DFT results

compound & case & method & remark & ΔE$_B$(O 1s, initial state) with respect to the pristine-film O average [eV] & initial-state O 1s core-level binding energy shift relative to the same atom in the defect-free structure [eV] \\
\hline
amorphous InGaZnO4 (cooled at 270 K/ps) & O atom (bonded to 2 Ga and 1 Zn; 2.39 Å from the defect) at interstitial H (charge -1; as H on metal; nearest metals Ga at 1.8 Å, Zn at 1.8 Å, Zn at 2.0 Å, Ga at 2.7 Å and In at 3.5 Å) & DFT-r2SCAN & not checked against measurements; a learned potential made the glass; usually not the lowest form at this charge; without the cell's charged background, about 0.2 eV higher per unit of positive charge; with the core hole its sign may differ & -0.16 & -0.34 \\